* amorphous SiO2 with 4.1 Si-CH3 per nm², C atom (in a molecule with no bond to the surface; bonded to 3 H and N; one of 8 alike) of intact adsorbed Zr(NMe2)4, coverage 0.69 per nm²: HSE06 ΔSCF on r2SCAN+rVV10 geometries (remark: not checked against measurements; one small patch, and a learned potential made the glass) C 1s core-electron binding energy shift (ΔCEBE) from C attached to 3 H and one N in gaseous Zr(N(CH3)2)4 -0.80 eV
* wurtzite Al0.75Sc0.25N alloyed with Hf at 4.17% of the metal sites and C at 4.17% of the non-metal sites, zero pressure, one Al34Sc12Hf2C2N46 SQS: LDA piezoelectrically stiffened longitudinal sound velocity along the c axis 8.35 km/s
* N2H4* on the Mo/N-terminated β-Mo2N(001) surface: optB88-vdW//rev-vdW-DF2 (remark: the same calculation in rev-vdW-DF2 missed its lab check on binding energies) adsorption Gibbs free energy ΔG_ads(T, p) at T = 200 °C and p = 10 Pa, harmonic approximation -0.48 eV, adsorption Gibbs free energy ΔG_ads(T, p) at T = 300 °C and p = 10 Pa, harmonic approximation -0.21 eV, adsorption Gibbs free energy ΔG_ads(T, p) at T = 400 °C and p = 10 Pa, harmonic approximation 0.05 eV
* reaction NbI5(g) + 13/2 Si2H6(g) → NbSi2(s) + 5/4 SiI4(g) + 39/4 SiH4(g): ωB97M(2) with measured sublimation enthalpies and rev-vdW-DF2's formation energy of the solid (remark: the same calculation in ωB97M-V missed its lab check) ΔH_298K for the reaction -3.95 eV